## Ba2Si(BF4)2F6 (#1)
r2SCAN results
D_calc: 4.05 g/cm³
E_compound − E_competing phases: 12 meV atom⁻¹
atomisation energy per atom: 5.39 eV per atom

## SnGe2Si (C2/c)
r2SCAN results
atomic volume: 24.8 Å³/atom

## ordered CoGe0.5Si0.5 (#4)
r2SCAN results
D_calc: 8.06 g/cm³
E_compound − E_competing phases: 70 meV atom⁻¹
atomisation energy per atom: 4.72 eV per atom
electronic density of states at the Fermi level N(E_F): 0.19 per eV per atom

## In2Sn2S5 (Pmc21)
r2SCAN+rVV10 results
net magnetization: 0.00 μB/atom

## BaBi2O5 (#63)
r2SCAN results
net magnetization: 0.00 μB/atom

## Ac4AgGeP3 (#160)
r2SCAN+rVV10 results
net magnetization: 0.00 μB/atom

## MgInO2 (#139)
r2SCAN results
atomic volume: 14.0 Å³/atom

## Bi3ZrIr4O14 (R-3m)
PBEsol results
incompressibility: 216 GPa